Al3 Ga2 In1 N6 (space group Cm, #8) (-3% (001) biaxial strain) was studied in r²SCAN, where its lattice parameter a equals 5.383 Å, its lattice parameter b equals 9.312 Å, its unit-cell parameter c equals 5.246 Å, its ρ equals 5.295 g/cm3, its avg. NN distance rNN equals 1.886 Å and its shortest center-to-vertex distance in the In coordination polyhedron equals 2.102 Å.
Within HSE06, Ag1 C1 N1 Te1 (space group Cm, #8) is found to have a lattice parameter a of 8.292 Å, a lattice parameter b of 4.787 Å, a unit-cell parameter c of 6.676 Å, a ρ of 3.599 g/cm3, an avg. NN distance rNN of 1.661 Å and a ⟨dNN⟩ for Te of 2.038 Å.
Within r²SCAN, InGaZnO4 (space group R3m) (-3% uniaxial strain along [11-20]) is found to have a lattice parameter a of 3.318 Å, a unit-cell parameter c of 25.97 Å, a ρ of 6.459 g/cm3, an avg. NN distance rNN of 1.975 Å, a shortest center-to-vertex distance in the O coordination polyhedron of 1.891 Å and a maximum first-shell bond length around oxygen of 2.206 Å. In the lab, InGaZnO4 (amorphous) shows a density of 5.9 g/cm³ (film, X-ray reflectivity).
Within r2SCAN+D3(BJ), N (space group P-1) (remark: doubtful) is found to have a lattice parameter a of 4.020 Å, a lattice parameter b of 4.023 Å, a unit-cell parameter c of 5.216 Å, a ρ of 1.103 g/cm3, an avg. NN distance rNN of 1.093 Å and a shortest center-to-vertex distance in the N coordination polyhedron of 1.093 Å. When N2 (solid) is measured, the density is 1026 kg/m³ (21 K).
V2NiPd5 (space group I4/mmm) was studied in r²SCAN (remark: doubtful), where its lattice parameter a equals 5.453 Å, its unit-cell parameter c equals 7.574 Å, its ρ equals 10.21 g/cm3 and its avg. NN distance rNN equals 2.702 Å.
platinum (Pt) (space group Fm-3m, #225) (+2.25% (111) biaxial strain) was studied in r²SCAN, where its lattice parameter a equals 3.965 Å, its ρ equals 20.82 g/cm3, its avg. NN distance rNN equals 2.758 Å, its shortest center-to-vertex distance in the Pt coordination polyhedron equals 2.758 Å, its maximum first-shell bond length around platinum equals 2.849 Å and its out-of-plane strain normal to (111) equals -2.695 %. In the lab, unstrained Pt (fcc, Fm-3m) shows a = 3.924 Å (298 K). In the lab, unstrained Pt (native platinum, Fm-3m) shows a density of 21.45 g/cm³.
NbPt (space group P4/mmm) was studied in r²SCAN, where its lattice parameter a equals 2.803 Å, its unit-cell parameter c equals 4.111 Å, its ρ equals 14.81 g/cm3, its avg. NN distance rNN equals 2.803 Å and its mean interatomic distance between niobium and its 12 nearest neighbouring atoms equals 2.838 Å.
La3YS6 (space group P3m1) (-1% biaxial strain in the (11-20) plane) was studied in r²SCAN, where its lattice parameter a equals 4.565 Å, its unit-cell parameter c equals 14.17 Å, its ρ equals 4.485 g/cm3, its avg. NN distance rNN equals 2.823 Å, its shortest center-to-vertex distance in the S coordination polyhedron equals 2.711 Å and its maximum first-shell bond length around sulfur equals 3.701 Å.
Within r²SCAN, Mg4 Ni1 Rh1 (space group Cmmm, #65) (-2% (010) biaxial strain) is found to have a lattice parameter a of 4.270 Å, a lattice parameter b of 10.40 Å, a unit-cell parameter c of 4.410 Å, a ρ of 4.390 g/cm3, an avg. NN distance rNN of 2.601 Å and a shortest center-to-vertex distance in the Rh coordination polyhedron of 2.608 Å.
As4 Cd2 Ge1 Si1 (space group I-4, #82) (external pressure of 3 GPa) was studied in r²SCAN, where its lattice parameter a equals 5.876 Å, its unit-cell parameter c equals 10.93 Å, its ρ equals 5.503 g/cm3 and its avg. NN distance rNN equals 2.414 Å.
Au1 Ba1 Ga2 Mg1 (space group Imm2, #44) was studied in r²SCAN, where its lattice parameter a equals 4.462 Å, its lattice parameter b equals 4.623 Å, its unit-cell parameter c equals 11.46 Å, its ρ equals 6.998 g/cm3 and its avg. NN distance rNN equals 2.852 Å.
Cd3 Mg1 S3 Se1 (space group P3m1, #156) (+2.4% (0001) biaxial strain) was studied in r²SCAN, where its lattice parameter a equals 4.271 Å, its unit-cell parameter c equals 13.27 Å, its ρ equals 4.251 g/cm3, its avg. NN distance rNN equals 2.560 Å, its shortest center-to-vertex distance in the S coordination polyhedron equals 2.537 Å and its maximum first-shell bond length around sulfur equals 2.574 Å.
Within r²SCAN, Cd2 Hg2 Mg1 Te5 (space group I-4m2, #119) is found to have a lattice parameter a of 4.641 Å, a unit-cell parameter c of 32.55 Å, a ρ of 6.102 g/cm3 and an avg. NN distance rNN of 2.828 Å.
As1 B2 P1 (space group Pmc21, #26) (-1.2% (001) biaxial strain) was studied in HSE06, where its lattice parameter a equals 3.228 Å, its lattice parameter b equals 5.596 Å, its unit-cell parameter c equals 5.424 Å, its ρ equals 4.322 g/cm3, its avg. NN distance rNN equals 1.962 Å and its shortest center-to-vertex distance in the As coordination polyhedron equals 2.025 Å.
Within r²SCAN, Mg1 Se1 Te4 Zn4 (space group Imm2, #44) ([001] axis strained uniaxially by -1.2%) is found to have a lattice parameter a of 4.327 Å, a lattice parameter b of 4.329 Å, a unit-cell parameter c of 30.14 Å, a ρ of 5.149 g/cm3, an avg. NN distance rNN of 2.615 Å and a shortest center-to-vertex distance in the Zn coordination polyhedron of 2.517 Å.
Within r²SCAN, As1 Cd1 Ga1 S1 (space group R3m, #160) is found to have a lattice parameter a of 4.049 Å, a unit-cell parameter c of 20.21 Å, a ρ of 5.018 g/cm3 and an avg. NN distance rNN of 2.419 Å.